single Ru adatom on a free-standing pristine GaSe monolayer by RPBE on r²SCAN+rVV10 geometries (remark: the same calculation in r2SCAN+rVV10 missed its lab check) → binding strength at the deepest site, measured from the isolated atom (positive if bound) 4.36 eV, saddle-point energy for passing through, measured from the free-atom limit -0.93 eV